Calculated properties

With r²SCAN, we obtain for Zr2Ru5B4 (Pbam) a per-atom electron population of the occupied Zr(4d) states of 2.9, a band center ε_4d − EF of occupied Zr states of -3.38 eV, a per-atom electron population of the occupied Ru(4d) states of 7.2, a band center ε_4d − EF of occupied Ru states of -3.52 eV, a per-atom electron population of the occupied B(2p) states of 2.4 and a band center ε_2p − EF of occupied B states of -4.80 eV.

With r²SCAN+rVV10, we obtain for C9H9CuNO2S (P-1) a per-atom electron population of the occupied C(2p) states of 2.7, a DOS-weighted average of E − E_VBM over occupied C 2p states of -5.75 eV, a per-atom electron population of the occupied O(2p) states of 4.5, a DOS-weighted average of E − E_VBM over occupied O 2p states of -4.63 eV, a per-atom electron population of the occupied S(3p) states of 4.4 and a DOS-weighted average of E − E_VBM over occupied S 3p states of -2.62 eV.

Calculations on V2Co9Zn (P4/mmm) with r²SCAN yield a per-atom electron population of the occupied V(3d) states of 3.9, a band center ε_3d − EF of occupied V states of -2.83 eV, a per-atom electron population of the occupied Co(3d) states of 7.8, a band center ε_3d − EF of occupied Co states of -2.62 eV, a per-atom electron population of the occupied Zn(3d) states of 9.9 and a band center ε_3d − EF of occupied Zn states of -7.78 eV.

With r²SCAN, we obtain for Ba3CeSn2O9 (P-3m1) a per-atom electron population of the occupied Sn(5s) states of 0.7, a DOS-weighted average of E − E_VBM over occupied Sn 5s states of -6.04 eV, a per-atom electron population of the occupied Sn(5p) states of 0.9, a DOS-weighted average of E − E_VBM over occupied Sn 5p states of -3.35 eV, a per-atom electron population of the occupied O(2p) states of 5.1 and a DOS-weighted average of E − E_VBM over occupied O 2p states of -1.51 eV.

Calculations on VCrRh2 (P4/mmm) with r²SCAN yield a per-atom electron population of the occupied V(3d) states of 3.8, a band center ε_3d − EF of occupied V states of -2.19 eV, a per-atom electron population of the occupied Cr(3d) states of 4.9, a band center ε_3d − EF of occupied Cr states of -2.23 eV, a per-atom electron population of the occupied Rh(4d) states of 8.3 and a band center ε_4d − EF of occupied Rh states of -3.25 eV.

With r²SCAN, we obtain for CeHO (R-3m) a per-atom electron population of the occupied H(1s) states of 1.2 and a DOS-weighted average of E − E_VBM over occupied H 1s states of -4.00 eV.

Calculations on KCrSnTe3 (P2_1/m) with r²SCAN+rVV10 yield a per-atom electron population of the occupied Sn(5p) states of 2.1, a per-atom electron population of the occupied Te(5s) states of 1.8, a DOS-weighted average of E − E_VBM over occupied Te 5s states of -11.18 eV, a per-atom electron population of the occupied Te(5p) states of 4.6 and a DOS-weighted average of E − E_VBM over occupied Te 5p states of -2.62 eV.

Calculations on B (P4_2/nnm) with r²SCAN yield a per-atom electron population of the occupied B(2p) states of 2.3 and a band center ε_2p − EF of occupied B states of -4.11 eV.

With r²SCAN, we obtain for VRhGa2 (P4/mmm) a per-atom electron population of the occupied Ga(4p) states of 2.2 and a band center ε_4p − EF of occupied Ga states of -4.15 eV.

Calculations on TlCaCeBr6 (P-31c) with r²SCAN+U yield a per-atom electron population of the occupied Tl(6s) states of 2.0, a DOS-weighted average of E − E_VBM over occupied Tl 6s states of -4.07 eV, a per-atom electron population of the occupied Tl(6p) states of 0.7, a per-atom electron population of the occupied Ce(5d) states of 1.6, a per-atom electron population of the occupied Ce(4f) states of 1.2 and a DOS-weighted average of E − E_VBM over occupied Ce 4f states of -0.13 eV.

Calculations on Ba2Rh2In (Immm) with r²SCAN yield a per-atom electron population of the occupied In(5p) states of 2.2 and a band center ε_5p − EF of occupied In states of -2.30 eV.

Calculations on Bi2CoGaO6 (Cm) with r²SCAN+U yield a per-atom electron population of the occupied Bi(6s) states of 1.8, a DOS-weighted average of E − E_VBM over occupied Bi 6s states of -8.44 eV, a per-atom electron population of the occupied Bi(6p) states of 1.3, a DOS-weighted average of E − E_VBM over occupied Bi 6p states of -3.58 eV, a per-atom electron population of the occupied Co(3d) states of 6.9 and a DOS-weighted average of E − E_VBM over occupied Co 3d states of -4.40 eV.